DFT results

With GGA-PBE, we obtain for CoAl in Pm-3m, No. 221 (lattice fixed to that of IrAl) a density of states within about 0.2 eV of the Fermi energy of 0.629 states/eV per atom, an average vF of 2.584 10⁵ m/s, a G_Hill of 64.40 GPa, a Hill-averaged Young's modulus of 154.2 GPa, a second-order elastic constant C11 of 138.4 GPa and a second-order elastic constant C44 of 88.23 GPa. Experiment gives unstrained CoAl (B2, Pm-3m) a Young's modulus of 294 GPa. With GGA-PBE, we obtain for WSiC2 in P63mc, No. 186 (-3% strain applied along the [0001] axis) a density of states within about 0.2 eV of the Fermi energy of 0.472 states/eV per atom, an energy relative to the unstrained structure of 13.21 meV per atom and a σ_uniaxial (tensile > 0) of -11.98 GPa. With DFT-LDA, we obtain for PdNi3Si4 in Pm a density of states within about 0.2 eV of the Fermi energy of 0.279 states/eV per atom. Calculations on CrVMoN3 in P3m1 (at 4.5 GPa) with GGA-PBE (remark: doubtful) yield a density of states within about 0.2 eV of the Fermi energy of 0.553 states/eV per atom, a spin polarization near the Fermi level of -30.38 % and a largest on-site spin moment of 2.236 μ_B. With GGA-PBEsol, we obtain for hcp Tc in P63/mmc a density of states within about 0.2 eV of the Fermi energy of 1.007 states/eV per atom, an average vF of 5.339 10⁵ m/s and a Tm of 2488 K. When it is measured, the melting point is 2157 °C, or 2430 K (hexagonal). With GGA-PBEsol, we obtain for HfMoTiN3 in P3m1, No. 156 a density of states within about 0.2 eV of the Fermi energy of 0.505 states/eV per atom. With PW91, we obtain for MnPtPdNi in Pmmm, No. 47 ([001]–[100] shear strain: +1.8%) a density of states within about 0.2 eV of the Fermi energy of 0.874 states/eV per atom, an average vF of 3.467 10⁵ m/s, a spin polarization near the Fermi level of -20.87 %, a largest on-site spin moment of 3.856 μ_B, an energy relative to the unstrained structure of 1.609 meV per atom and a stress in shear of 1.988 GPa. With DFT-LDA, we obtain for Mn3Si in I4/mmm (on the lattice of Mn3Ga) a density of states within about 0.2 eV of the Fermi energy of 0.740 states/eV per atom, an average vF of 2.416 10⁵ m/s, a spin polarization near the Fermi level of -39.26 % and a largest on-site spin moment of 2.349 μ_B. Experimentally, unstrained Mn3Si (D0_3, Fm-3m) has an ordered moment of 1.72 μB (for Mn, 4.2 K, C site).